DFT results

[MoF(OH)3(H2O)2]- in aqueous media, octahedral quartet, three unpaired electrons / ωB97M-V/SMD//B3LYP-D4 with no outer waters / Wiberg bond index (WBI) between Mo and F 0.47 / minimum molybdenum–hydroxide Wiberg bond index 0.48 / largest Mo–hydroxide Wiberg bond order 0.57 / smallest Wiberg bond order among the Mo–OH2 bonds 0.24 / highest WBI among the Mo–H2O bonds 0.26